First-principles data

Al4P3Sb in R3m by HSE06 => computed band-gap energy 0.65 eV